DFT results

We ran r²SCAN with HSE06 band edges on W in an interstitial position in gallium nitride (remark: further charges may be stable) and found that its ε(+5/+4) − E_v is 0.29 eV, its E_c − ε(+5/+4) is 2.91 eV, its ε(+4/+3) − E_v is 1.29 eV, its E_c − ε(+4/+3) is 1.91 eV, its ε(+3/+2) − E_v is 1.49 eV and its E_c − ε(+3/+2) is 1.71 eV.
When a Mg dopant on a Sc site in yttrium scandate [P63cm] is calculated with r²SCAN with HSE06 band edges, the ε(0/−1) − E_v is 1.00 eV and the E_c − ε(0/−1) is 3.88 eV.
We ran r²SCAN with HSE06 band edges on a Si dopant on a Ga site in ordered AgGaTe0.5S1.5 [C2] and found that its ε(+1/0) − E_v is 1.89 eV, its E_c − ε(+1/0) is 0.02 eV, its ε(0/−1) − E_v is 1.90 eV and its E_c − ε(0/−1) is 0.01 eV.
When a complex of a Mg dopant on a Zn site and a Sn dopant on a Zn site in zinc oxide is calculated with r2SCAN meta-GGA, the ε(+2/+1) − E_v is 1.26 eV.
We ran PBE0 on La on Zr's site next to Mg on Zr's site in monoclinic ZrO2 [P21/c] (remark: the host may rearrange around La_Zr–Mg_Zr(-1)) and found that its ε(−1/−3) − E_v is 2.23 eV.
When Al on Zn's site in CdZn4Te4S [Imm2] (site 4d at 0 0.41 0.05) is calculated with HSE06 hybrid DFT, the ε(+1/0) − E_v is 1.99 eV and the E_c − ε(+1/0) is 0.02 eV.
We ran DD-RSH-CAM on an O vacancy defect in orthorhombic yttrium tungstate (8d: 0.24, 0.18, 0.48) and found that its ε(+2/0) − E_v is 5.24 eV, its E_c − ε(+2/0) is 3.71 eV, its ε(0/−1) − E_v is 8.23 eV and its E_c − ε(0/−1) is 0.71 eV.
When an O vacancy defect in LaY7O12 [C2/c] (Wyck. 8f, x/a = 0.13, y/b = 0.36, z/c = 0.03) is calculated with HSE06 hybrid DFT, the ε(+2/+1) − E_v is 3.08 eV, the E_c − ε(+2/+1) is 2.49 eV, the ε(+1/0) − E_v is 4.12 eV, the E_c − ε(+1/0) is 1.45 eV, the ε(0/−1) − E_v is 5.16 eV and the E_c − ε(0/−1) is 0.41 eV.
We ran r²SCAN+rVV10 with HSE06 band edges on antisite Te on the Sb sublattice in AgIn2SbTe2 [Cmc21] (remark: further charges may be stable) and found that its ε(+1/−1) − E_v is 0.42 eV and its E_c − ε(+1/−1) is 0.05 eV.
When Si vacancy in BaSi6ON8 [Imm2] (site 4d at 0 0.34 0.46) is calculated with r²SCAN with HSE06 band edges, the ε(−3/−4) − E_v is 2.91 eV and the E_c − ε(−3/−4) is 2.71 eV.
When H in an interstitial position in ordered Mg0.5Hg0.5S [P3m1] is calculated with r²SCAN with HSE06 band edges, the ε(+1/0) − E_v is 1.71 eV and the E_c − ε(+1/0) is 0.02 eV.
We ran DD-RSH-CAM on O vacancy in CaSe2O5 [Pbca] (site 8c at 0.24 0.13 0.77) and found that its ε(+2/+1) − E_v is 2.48 eV, its E_c − ε(+2/+1) is 4.11 eV, its ε(+1/0) − E_v is 2.59 eV and its E_c − ε(+1/0) is 4.00 eV.
We ran r²SCAN with HSE06 band edges on Al on Ti's site in Sr4Zr3TiO12 [P-1] (remark: further charges may be stable) and found that its ε(0/−1) − E_v is 0.98 eV and its E_c − ε(0/−1) is 3.26 eV.
We ran r²SCAN with HSE06 band edges on a Tm dopant on an Ag site in ordered Ba0.5Sr0.5AgTeF [P4mm] (remark: 4f levels left out) and found that its ε(0/−2) − E_v is 2.13 eV and its E_c − ε(0/−2) is 0.16 eV.
We ran HSE06 hybrid DFT on Te on Sb's site in Pa3Rh3Sb4 [I-43d] (remark: further charges may be stable) and found that its ε(+1/0) − E_v is 0.53 eV and its E_c − ε(+1/0) is 0.38 eV.
We ran DD-RSH-CAM on an O vacancy defect in lead sesquioxide [R-3] and found that its ε(+2/0) − E_v is 1.45 eV, its E_c − ε(+2/0) is 1.38 eV, its ε(0/−2) − E_v is 2.27 eV and its E_c − ε(0/−2) is 0.56 eV.
When antisite Sc on the Al sublattice in Sr6Sc2Al4O15 [C2] (Wyckoff position 4c at (0.19, 0.04, 0.76)) is calculated with r²SCAN with HSE06 band edges (remark: further charges may be stable), the ε(0/−2) − E_v is 5.20 eV and the E_c − ε(0/−2) is 0.58 eV.
When a Bi vacancy defect in Bi2Se2S [Pnma] (Wyckoff position 4c at (0.01, 0.25, 0.17)) is calculated with HSE06 hybrid DFT, the ε(+3/+1) − E_v is 0.51 eV and the E_c − ε(+3/+1) is 1.03 eV.
When a complex of a F dopant on an O site and H in an interstitial position in IGZO [P2/m] (ordered arrangement of the alloy atoms) is calculated with HSE06 hybrid DFT (remark: at or just beyond a band edge in HSE06), the ε(+2/0) − E_v is 3.21 eV and the E_c − ε(+2/0) is -0.23 eV.
We ran r²SCAN with HSE06 band edges on Li in an interstitial position in niobium pentoxide [P1] and found that its ε(+1/0) − E_v is 3.04 eV and its E_c − ε(+1/0) is 0.01 eV.
When an Al dopant on a Hf site in hafnium oxide [Pca21] is calculated with r2SCAN meta-GGA, the ε(0/−1) − E_v is 0.35 eV.
When an Ir self-interstitial in AgIr(SO4)2 [C2/m] is calculated with DD-RSH-CAM (remark: further charges may be stable), the ε(+3/0) − E_v is 1.73 eV, the E_c − ε(+3/0) is 4.15 eV, the ε(0/−1) − E_v is 4.61 eV and the E_c − ε(0/−1) is 1.26 eV.
We ran HSE06 hybrid DFT on a Be dopant on a B site in AgHg2BS4 [Pmn21] and found that its ε(+1/−1) − E_v is 0.44 eV and its E_c − ε(+1/−1) is 1.20 eV.
When an O self-interstitial in perovskite lanthanum yttrium oxide is calculated with HSE06 hybrid DFT (remark: further charges may be stable), the ε(0/−2) − E_v is 2.26 eV and the E_c − ε(0/−2) is 4.07 eV.
When a Zr dopant on a La site in LaSb3Te6 [P21/m] is calculated with r²SCAN+rVV10 with HSE06 band edges, the ε(+1/0) − E_v is 0.83 eV and the E_c − ε(+1/0) is 0.00 eV.
When Cl on O's site in Ta2O5 [Cm] (site 2a at 0.59 0 0.37) is calculated with HSE06 hybrid DFT (remark: further charges may be stable), the ε(+1/0) − E_v is 4.29 eV and the E_c − ε(+1/0) is 0.35 eV.
We ran HSE06 hybrid DFT on a W dopant on a Sb site in lanthanum orthoantimonate [P21/c] and found that its ε(+1/0) − E_v is 3.73 eV, its E_c − ε(+1/0) is 1.23 eV, its ε(0/−1) − E_v is 4.27 eV and its E_c − ε(0/−1) is 0.69 eV.
We ran r²SCAN+rVV10 with HSE06 band edges on a Sb vacancy defect in ordered Ga0.8Al0.2Sb [R3m] (position 3a, x/a = 0, y/b = 0, z/c = 0.25) (remark: further charges may be stable) and found that its ε(+1/−1) − E_v is 0.26 eV, its E_c − ε(+1/−1) is 0.71 eV, its ε(−1/−3) − E_v is 0.33 eV and its E_c − ε(−1/−3) is 0.63 eV.
When a complex of an Al dopant on a Ge site and an O vacancy defect in argutite (germanium dioxide) is calculated with HSE06 hybrid DFT, the ε(+1/−1) − E_v is 2.94 eV and the E_c − ε(+1/−1) is 0.79 eV.
When a Pr dopant on a Cd site in Cd3BeTe4 [P-43m] is calculated with r²SCAN+rVV10 with HSE06 band edges (remark: 4f levels left out), the ε(+1/−1) − E_v is 1.84 eV and the E_c − ε(+1/−1) is 0.26 eV.
We ran PBE0 on a complex of a C dopant on an O site and a P dopant on a Si site in alpha-quartz silica (remark: C_O–P_Si(-1) is lower with its parts further apart) and found that its ε(0/−1) − E_v is 5.46 eV.
When antisite Zn on the Se sublattice in ordered Mg0.5Zn0.5Se [Pna21] (position 4a, x/a = 0.07, y/b = 0.62, z/c = 0.37) is calculated with DD-RSH-CAM (remark: further charges may be stable), the ε(+2/+1) − E_v is 2.18 eV, the E_c − ε(+2/+1) is 1.74 eV, the ε(+1/0) − E_v is 2.60 eV, the E_c − ε(+1/0) is 1.31 eV, the ε(0/−1) − E_v is 3.20 eV and the E_c − ε(0/−1) is 0.71 eV.